Calculated properties

r2SCAN+U gives CrAlCu$_{2}$O$_{4}$ (P$\bar{3}$m1, #164) (remark: without LO-TO splitting) a highest-frequency Γ mode without LO–TO splitting of 786 cm⁻¹.
r2SCAN+U gives SnFe$_{3}$Li$_{2}$O$_{8}$ (Cc, #9) an avg. on-site spring constant k of Li of 82 N/m, an avg. on-site spring constant k of Fe of 270 N/m, an avg. on-site spring constant k of Sn of 364 N/m and an avg. on-site spring constant k of O of 191 N/m.
HSE06 + spin-orbit coupling predicts that electrons in the conduction band of InAgTeS$_{4}$ (Imma, #74) has a thermopower at 300 K for a doping level of 1e+18 cm⁻³ of -406 μV K⁻¹, a thermopower at 300 K for a doping level of 1e+19 cm⁻³ of -216 μV K⁻¹, a thermopower at 300 K for a doping level of 1e+20 cm⁻³ of -74 μV K⁻¹ and a thermopower at 300 K for a doping level of 1e+21 cm⁻³ of -19 μV K⁻¹.
r2SCAN and HSE06 gives Y$_{3}$Gd$_{5}$O$_{12}$ (I2$_{1}$2$_{1}$2$_{1}$, #24) a max. thickness-shear k² of 0.0 %, a maximum e$_{31}$,f of a clamped film of 0.00 C/m2 and a highest piezoelectric harvester figure of merit of 0 GPa.